Simulation summary

1. bare Cu(111) slab, surface Cu atom (bonded to 9 Cu, and to Br and Zr of the adsorbate; 0.1 Å above the adsorbate-free surface's top heavy atom; one of 2 alike) beside intact adsorbed ZrBr4, surface coverage 1.14 nm⁻²: r²SCAN on r²SCAN+rVV10 geometries Q_Bader of Cu (ground state) 0.08 e, Bader charge of Cu with the core hole (hole charge included) 0.58 e
2. one Cu atom on free-standing pristine monolayer 1H-MoSe2, where it lands: r²SCAN+rVV10 net atomic charge of Cu from Bader analysis 0.31 e, Cu magnetic moment (Hirshfeld) 0.28 μB, M_tot 1 μB, shortest Cu–Se distance d_min 2.33 Å, shortest Cu–Mo distance d_min 2.87 Å
3. W2C (ditungsten carbide) [P-31m], interstitial Cu diffusion: r2SCAN Bader charge of Cu in the lowest-energy configuration -0.28 e, m_Cu, lowest-energy state 0.0 μB, ΔV_rel (ground state) 10.0 Å3, d_min(Cu-C) in the lowest-energy configuration 2.22 Å, d_min(Cu-W) in the lowest-energy configuration 2.42 Å
4. additional copper atom in an a-C:H matrix with 36 atomic percent hydrogen, charge state 0, averaged over cells: r2SCAN (remark: the glass is a bond-switching model) Bader charge of Cu at the transition state of migration 0.14 e, total magnetic moment at the transition state of migration 1 μB, dNN(Cu) at the migration transition state 1.94 Å, host strain energy at the saddle point of the hop -0.48 eV